Formula  Functional  Remark  Density of the insulating layer [g/cm3]  Insulator ε_∞
a-Al0.7La0.3O1.5/GaN gate stack  r²SCAN  a learned potential made the glass  4.082  3.084
a-Ca0.7Si0.3O1.3/Ga2AsP gate stack  r²SCAN  a learned potential made the glass; this method failed its lab check  2.873  2.850